Compound & System & Theory & Remark & Result \\
\hline
a-SiO$_{2}$ with an OH site density of 4.1 sites/nm² & MoCl5 adsorbed on a full inhibitor layer of tris(dimethylamino)(methyl)silane (bound by SiMe(NMe2)3 + H* → SiC5H15N2* + C2H7N; 1.4 per nm²), less one molecule per cell,, cell footprint 1.45 nm² & transition-state theory on optB88-vdW//r2SCAN+rVV10 & not checked against measurements; one patch of a glass that a learned potential made; the slab has a lower form; with estimated vibrations & Arrhenius activation energy of molecular desorption at 400 °C 1.42 eV; log10 of the rate coefficient for molecular desorption in s⁻¹ at 250 °C 4.6; log10 of the rate coefficient for molecular desorption in s⁻¹ at 400 °C 7.7; log10 of the rate coefficient for molecular desorption in s⁻¹ at 550 °C 9.6 \\
W native oxide, modeled as a-WO$_{3}$ with 4.1 OH/nm² & bis(acetylacetonato)dioxomolybdenum adsorbed, cell footprint 1.46 nm² & transition-state theory on optB88-vdW//r2SCAN+rVV10 & not checked against measurements; one patch of a glass that a learned potential made & Arrhenius activation energy of molecular desorption at 250 °C 1.59 eV; log10 of the rate coefficient for molecular desorption in s⁻¹ at 150 °C 0.7; log10 of the rate coefficient for molecular desorption in s⁻¹ at 250 °C 4.4; log10 of the rate coefficient for molecular desorption in s⁻¹ at 350 °C 6.8; log10 of the rate coefficient for molecular desorption in s⁻¹ at 450 °C 8.5 \\
a-Al$_{2}$O$_{3}$ with an OH site density of 7.2 sites/nm² & MoCl5 adsorbed on a full inhibitor layer of iodoethane (bound by EtI + H* → C2H5* + HI; 4.5 per nm²), cell footprint 1.11 nm² & transition-state theory on r2SCAN+rVV10 & not checked against measurements; one patch of a glass that a learned potential made; the slab has a lower form; with estimated vibrations & Arrhenius activation energy of molecular desorption at 400 °C 1.20 eV; log10 of the desorption prefactor of the molecularly adsorbed species in s⁻¹ at 400 °C 19.4; log10 of the rate coefficient for molecular desorption in s⁻¹ at 250 °C 7.9; log10 of the rate coefficient for molecular desorption in s⁻¹ at 400 °C 10.5; log10 of the rate coefficient for molecular desorption in s⁻¹ at 550 °C 12.1 \\
bare Ru(0001) & MoO2Cl2 adsorbed on a full inhibitor layer of trimethoxy(propyl)silane (bound by Si(nPr)(OMe)3 → SiC6H15O3* + ½ H2; 1.9 per nm²), less one molecule per cell,, 1.57 nm² cell & transition-state theory on rev-vdW-DF2//r2SCAN+rVV10 & not checked against measurements; with estimated vibrations & Arrhenius activation energy of molecular desorption at 400 °C 2.76 eV; log10 of the rate coefficient for molecular desorption in s⁻¹ at 250 °C -9.2; log10 of the rate coefficient for molecular desorption in s⁻¹ at 400 °C -3.3; log10 of the rate coefficient for molecular desorption in s⁻¹ at 550 °C 0.5 \\
amorphous Si3N4 with 4.3 NH2 and 4.3 NH per nm² & MoO2Cl2 adsorbed on a full inhibitor layer of benzenethiol (bound by PhSH + NH2* → C6H5S* + NH3; 3.4 per nm²), 1.16 nm² cell & transition-state theory on optB88-vdW//r2SCAN+rVV10 & not checked against measurements; one patch of a glass that a learned potential made; the slab has a lower form; with estimated vibrations & Arrhenius activation energy of molecular desorption at 400 °C 0.63 eV; log10 of the rate coefficient for molecular desorption in s⁻¹ at 250 °C 11.5; log10 of the rate coefficient for molecular desorption in s⁻¹ at 400 °C 12.9 \\
clean (110) facet of Mo & bis(diethylamino)silane adsorbed on a full inhibitor layer of (dimethylamino)trimethylsilane (bound by SiMe3(NMe2) → SiC5H14N* + ½ H2; 2.0 per nm²), less one molecule per cell,, cell footprint 1.54 nm² & transition-state theory on rev-vdW-DF2//r2SCAN+rVV10 & not checked against measurements; with estimated vibrations & Arrhenius activation energy of molecular desorption at 250 °C 3.08 eV; log10 of the rate coefficient for molecular desorption in s⁻¹ at 150 °C -16.5; log10 of the rate coefficient for molecular desorption in s⁻¹ at 250 °C -9.4; log10 of the rate coefficient for molecular desorption in s⁻¹ at 350 °C -4.7 \\
a-TiO$_{2}$ with an OH site density of 4.1 sites/nm² & HfCl4 adsorbed on a full inhibitor layer of ethanol (bound by EtOH + OH* → C2H5O* + H2O; 4.1 per nm²), cell footprint 1.46 nm² & transition-state theory on r2SCAN+rVV10 & not checked against measurements; one patch of a glass that a learned potential made; with estimated vibrations & Arrhenius activation energy of molecular desorption at 250 °C 1.83 eV; log10 of the desorption prefactor of the molecularly adsorbed species in s⁻¹ at 250 °C 18.5; log10 of the rate coefficient for molecular desorption in s⁻¹ at 150 °C -3.3; log10 of the rate coefficient for molecular desorption in s⁻¹ at 250 °C 0.9; log10 of the rate coefficient for molecular desorption in s⁻¹ at 350 °C 3.7 \\
clean (110) facet of W & trichloro(cyclopentadienyl)hafnium adsorbed on a full inhibitor layer of butanethiol (bound by BuSH → C4H9* + S* + ½ H2; 2.7 per nm²), less one molecule per cell,, cell footprint 1.48 nm² & transition-state theory on rev-vdW-DF2//r2SCAN+rVV10 & not checked against measurements; with estimated vibrations & Arrhenius activation energy of molecular desorption at 250 °C 1.54 eV; log10 of the rate coefficient for molecular desorption in s⁻¹ at 150 °C 0.3; log10 of the rate coefficient for molecular desorption in s⁻¹ at 250 °C 3.8; log10 of the rate coefficient for molecular desorption in s⁻¹ at 350 °C 6.2 \\